Simulation summary

r²SCAN (VASP) gives fcc Ir [Fm-3m] (remark: not checked against measurements) a G/A (ballistic) across (001) of 2.01 ×10¹⁵ S/m², a G/A (ballistic) across (110) of 2.00 ×10¹⁵ S/m², a G/A (ballistic) across (111) of 1.89 ×10¹⁵ S/m² and an average Sharvin conductance per unit area over all plane orientations of 2.00 ×10¹⁵ S/m².
HSE06 predicts that O-vacancy defect near the interface of an amorphous SiO2 film on amorphous InGaZnO4 (model #2) (2-coordinated site (all Si) in a-SiO2, 3.0 Å away from interface 2, E_F at the top of the a-InGaZnO4 valence band, μ set by molecular O2) (remark: one site in one model; not checked against measurements) has a ΔE_f, charge state +2 of -0.32 eV and a ΔE_f, charge state +1 of 3.34 eV.
r²SCAN ΔSCF on r²SCAN+rVV10 geometries gives a C atom (in C7H19HfN2O; bonded to 3 H and N; 3.1 Å above the adsorbate-free surface's top heavy atom) of the adsorbed product of the step O-Hf(NEtMe)3* + MeOH → O-Hf(NEtMe)2(OMe)* + HNEtMe (earlier: Hf(NEtMe)4 binds at O-H and loses NEtMe as HNEtMe) on (101) surface of α-cristobalite SiO2 with a single-silanol density of 4.9 nm⁻² (θ = 0.61 nm⁻²) (remark: not checked against measurements; the product may have lower forms) a C 1s binding energy shift vs. C bound to 3 H and N in gaseous TEMAH of 0.36 eV, a ΔBE_initial-state(C 1s) vs. C bonded to 3 H and N in Hf(NEtMe)4(g) of 0.72 eV and a final-state contribution to the C 1s core-level shift relative to C bonded to 3 H and N in gas-phase Hf(NEtMe)4 of -0.36 eV.
HSE06 gives the arsenic dangling bond with two Ga back-bond neighbors near the interface between Al2O3 and As-terminated GaAs(001) (distance from interface 1 0.7 Å, within GaAs, upper (001) face ending in As and adjoining Al2O3) (remark: one site in one model; this method missed its lab check) a Fermi contact coupling of 75As at the atom carrying the most spin, charge state 0 of 178.9 MHz.